Compound & Symmetry & Theory & Calculated band gap [eV] \\
\hline
orthorhombic CoNi3Pt3 & Imm2 & PBEsol+DMFT & 0.00 \\